Computed values

## ZnSiN2 (No. 156), (11-20) slab, d_slab = 4.6 Å
DFT (PBEsol) results
ionization potential (IP): 5.62 eV

## zinc-blende SiGe (No. 216), (110) slab, slab thickness 9.8 Å, H-passivated
DFT (PBEsol) results
ionization potential (IP): 4.49 eV

## α-cristobalite SiO2, (100) slab, d_slab = 12.7 Å
BLYP results
ionization potential (IP): 6.79 eV
lab value: SiO2 (amorphous): ionisation energy 9.4 eV

## Al3Sb2As (No. 156), (11-20) slab, d_slab = 6.4 Å
HSE06@PBE results
ionization potential (IP): 5.39 eV

## AlNbO4 (No. 65), (010) slab, d_slab = 9.7 Å
DFT-LDA results
ionization potential (IP): 7.36 eV

## cubic BAs, (110) slab, d_slab = 13.5 Å
DFT (PBE) results
ionization potential (IP): 5.00 eV

## β-GaSe (P63/mmc), sheet, 3 layers
r2SCAN+D3(BJ) results
ionization potential (IP): 5.58 eV
lab value: GaSe (phase not stated): ionisation energy 5.4 eV

## CaF2 (Fm-3m), (111) surface, 9.6 Å film
HSE06@PBE results
ionization potential (IP): 9.84 eV
lab value: CaF2 (Fm-3m): ionisation energy 11.96 eV (printed as work function, Fermi energy plus half the gap)